Computed values

## Ac2SnI2 (space group R-3m)
HSE06 results
computed minimum vertical gap between the valence and conduction bands: 0.90 eV
computed Eg (with SOC): 0.64 eV

## LiLuF4 (space group I41/a)
HSE06 results
computed minimum vertical gap between the valence and conduction bands: 10.02 eV
computed Eg (with SOC): 9.92 eV
volumetric mass density: 6.13 g cm⁻³
E_compound − E_competing phases: -36 meV/atom
experiment: band gap = 11.0 eV (scheelite), density = 6.186 g/cm³ (scheelite, 300 K)

## CuPS (space group Pnma)
HSE06 results
computed minimum vertical gap between the valence and conduction bands: 0.74 eV

## NdGaTe2 (space group P21/m)
HSE06 results
remark: 4f levels left out
computed minimum vertical gap between the valence and conduction bands: 1.38 eV
computed Eg (with SOC): 1.23 eV